Computed values

compound	case	method	remark	⁴⁷Ti Fermi contact term a_iso [MHz]
rutile (TiO₂)	Hᵢ–Hᵢ, charge 0, spin 1, about C1 symmetry, nucleus: Ti with 6 O at 1.99 to 2.04 Å, 5.46 Å from the atom with the most spin	PBEsol on HSE06 geometries	hardly checked against measurements for such a metal; much of the isotropic part may be the PAW potential's error; the orbital term is left out, and may be large	5.66